Calculated properties

ωB97X-D3(BJ) gives gaseous SiFBrI2⁻ (doublet, anion of: bromofluorodiiodosilane) an I–Si–I valence angle of 148 degrees. ωB97M-V//ωB97X-D3(BJ) gives gaseous CF3CICF3 (remark: not checked against measurements) an adiabatic electron affinity EA_ad of 2.88 eV. harmonic transition-state theory on optB88-vdW//rev-vdW-DF2 gives the decomposition of surface-bound Si3H8 to surface-bound SiH3SiH2 and SiH3 on silicon-terminated Mo3Si(110) (remark: the same calculation in rev-vdW-DF2 missed its lab check on barriers; an earlier saddle may be higher; it probably has a faster way to split) a log10 of the forward rate constant in s⁻¹ at 200 °C of 8.1, a log10 of the forward rate constant in s⁻¹ at 300 °C of 9.0, a log10 of the forward rate constant in s⁻¹ at 400 °C of 9.6 and a log10 of the probability of reaction per surface impingement from the gas at 300 °C of 0.0. DFT (r2SCAN) predicts that a Si interstitial (Si_i) in orthorhombic zirconium monosilicide [Cmcm] (non-split, open-site interstitial, lowest E_f of those found) has a relaxation volume V_rel calculated with a supercell of 96 lattice sites of 18.9 Å³ and a Bader net charge of the silicon interstitial of -0.95 e. RPBE//r2SCAN+rVV10 predicts that the reaction 1/2 H2(g) → H(surface) on initially clean Ir(100) after adsorption of 10.2 H atoms per nm² (A = 1.18 nm² per surface cell) (remark: r2SCAN+rVV10 missed its lab check) has a mean differential reaction energy over the range from zero to this coverage of -0.52 eV and a mean ΔE_rxn from 6.8 nm⁻² up to this coverage of -0.56 eV. optB88-vdW//r2SCAN+rVV10 gives the reaction HfCp(NMe2)3 → C11H22HfN3* + H* (by C-H scission; HfCp(NMe2)3 = (cyclopentadienyl)tris(dimethylamido)hafnium) at a full inhibitor layer of benzenethiol (bound by PhSH → C6H5S* + ½ H2; 5.4 per nm²), less one molecule per cell, on bare copper(111) (slab cell with a surface area of 1.48 nm²) (remark: not checked against measurements; a product has no bond to the surface, and might desorb; a surface atom is drawn up, over an unknown barrier) an E(adsorbed products) − E(separated reactants) of 0.63 eV. TASK on r2SCAN geometries gives In-doped 4H-SiC (P6₃mc, 3.0×10²¹ cm⁻³, 6.25% of C sites substituted) (charge-neutral periodic doping, hexagonal site bonded to 4 silicon atoms, cell fixed to the undoped r2SCAN lattice, dopant site symmetry 3m, no spin-orbit interaction) (remark: not checked against measurements; another form is close in energy, and other methods may prefer it) a calculated mean energy of the majority-spin In p level in the gap (above the valence band edge) of 2.09 eV, a calculated bottom of the majority-spin In p level in the gap (above the valence band edge) of 1.40 eV, a calculated top of the majority-spin In p level in the gap (above the valence band edge) of 2.75 eV, an electron occupancy of the spin-up (majority) In p level in the gap of 85 % and a share on In of the majority-spin In p level in the gap of 32 %. HSE06 on r2SCAN+rVV10 geometries gives polar orthorhombic (Pca21) ZrO2 with Ca on 3.12% of the cation sites and compensating vacancies on 1.56% of the O sites (-2% biaxial strain relative to the polar phase's (111) plane, lowest-energy orientation for this phase, one Zr31CaO63 SQS cell) (remark: not checked against measurements) a relative energy (polar Pca2_1 film = 0) of 0.0 meV per formula unit. r2SCAN+rVV10 gives the band of the Hf-Cl stretch of Cl bonded to Hf (mixed with the motion of the slab's own bonds; the lower in wavenumber of 2 such; one mode per cell) at the reacting site after the step N-H* + HfCl4 → N-HfCl3* + HCl on (2×1)-reconstructed Si(100) surface with each dimer capped by one NH2 and one H and all NH2 on the same side of the row (A_cell = 1.2 nm²) (remark: the product may have lower forms; less sure, as it couples to atoms that were held) a relative contribution of the named vibration to the band of 56 %. LAK on r2SCAN geometries gives an O atom (bonded to 4 Zn; 3.61 Å from the defect) at interstitial H (charge -1; as a hydroxyl; nearest metals Zn at 2.2 Å, Zn at 2.3 Å, Zn at 2.4 Å, Zn at 2.6 Å and In at 2.8 Å) in amorphous In-Zn-O with In:Zn = 1:3 (remark: such values missed their lab check; a learned potential made the glass; it may ionize in a larger cell; metals trap two of the electrons, and in HSE06 such forms are almost never as stable as charge +1) a ¹⁷O NMR quadrupolar coupling parameter C_Q of 1.98 MHz. transition-state theory on r2SCAN+rVV10 predicts that the reaction N-H* + MoO2Br2 → N-MoO2Br* + HBr at a full inhibitor layer of acetylacetone (enol) (bound by Hacac + NH2* → C5H7O2* + NH3; 3.4 per nm²) on amorphous Si3N4 with 4.3 NH2 and 4.3 NH per nm² (1.16 nm² cell, gas at 10 Pa) (remark: not checked against measurements; a higher saddle may lie on the way; an unconfirmed saddle; its edge-sharing tetrahedra may be unusually reactive; one patch of a glass that a learned potential made; the slab has a lower form; with estimated vibrations) has an activation energy for reaction out of the adsorbed state from the Arrhenius equation at 400 °C of 2.43 eV, a log10 of the prefactor of the reaction from the adsorbed state in s⁻¹ at 400 °C of 13.2, a log10 of the rate constant from the adsorbed state in s⁻¹ at 400 °C of -5.0 and a log10 of the reaction probability per impingement at T = 400 °C of -15.0. hybrid DFT (HSE06) predicts that a H–H defect pair (H_i–H_i) in monoclinic hafnium dioxide [P2_1/c] (total spin moment of 0 μB in the 0 charge state and 1 μB in the -1 charge state) (remark: one charge is never the lowest (negative U); one vibration describes it poorly; from an extrapolated curve; such values missed their lab check) has a Huang–Rhys factor in charge state -1, starting from the geometry of charge state 0 of 15. PBE0-D3(BJ)//ωB97X-D3(BJ) predicts that gas-phase formation of the bare W⁺ ion via e⁻ + W(PF3) → W⁺ + PF3 + 2e⁻ (remark: not checked against measurements; a ground state's spin is unsure) has a 0 K thermochemical threshold energy of 8.83 eV. rev-vdW-DF2 gives adsorbed OH on the (111) surface of molybdenum (lateral cell area: 1.2 nm²) (remark: the surface itself rearranges; at best metastable in rev-vdW-DF2) a mean energy of formation per adsorbate from H2O(g) and H2(g) at 14.1 per nm² of -1.07 eV. r2SCAN+rVV10 gives the removal of one surface atom as SiCl4(g) on initially clean NiSi(010) (Pnma setting, b the shortest axis) after adsorption of 10.6 Cl/nm² (A = 1.13 nm² per surface cell) (remark: not checked against measurements; a rebuilt layer, which a real surface needn't reach; an upper bound; the starting surface has a lower form) a removal energy at the easiest site found, with any ligands taken from the surface of 1.81 eV. HSE06 ΔSCF gives an O atom (bonded to 2 Ge at 1.75 to 1.76 Å with an angle of 131°; 5.4 Å into the amorphous GeO2 from the interface) in a stack of nitrogen-containing GeO2 on the (001) surface of germanium (remark: atoms' shifts narrowly missed their lab check; one small model of the interface) an O 1s BE shift (reference: mean peak position inside the amorphous GeO2 film) of 0.24 eV.